DFT results

When Cs₂PbPdCl₆ (No. 225) is calculated with rev-vdW-DF2, the density of states within about 0.4 eV of the Fermi level is 0.368 states/eV per atom. We ran r²SCAN+D3(BJ) on a free-standing 2D crystal of NaOsOCl₄ (No. 12) (1 ML) (remark: doubtful) and found that its work function is 7.08 eV.